First-principles data

DFT (PBEsol) run on potassium sodium copper arsenide (K3Na3Cu6As4) (Cm, #8), under biaxial strain of -2.25% in the (001) plane (remark: doubtful) finished: electron effective mass m* = 0.30 m_0
DFT (PBEsol) run on magnesium hafnium oxide (MgHfO3) (R32, #155) finished: electron effective mass m* = 0.72 m_0